DFT results

We ran PBEsol on a Hf_Ta center in TaNbMoP3 (space group P3m1) (1/4 substitution) and found that its substitution energy is -0.45 eV.
We ran PBEsol on the (110) surface of Hf2CrIn (space group P4/mmm) (4.6 Å thick layer) (remark: doubtful: the cells may be in different spin or electronic states, so their differences needn't come from the stated change) and found that its shortest distance between two atoms is 2.501 Å.